First-principles data

crystal; case; functional; lattice constant a [Å]; geometric thickness (center to center of the outermost atoms) [Å]; mean distance between the dopant and its 6 nearest neighbours [Å]; relative variation of the area per atom [%]
ordered ZrSe₀.₅Te₁.₅; substitutional Sb impurity at the Zr site (next to 6 Te) in a sheet, substitution level 1/12; DFT-r2SCAN; 7.964; 3.611; 3.006; 1.091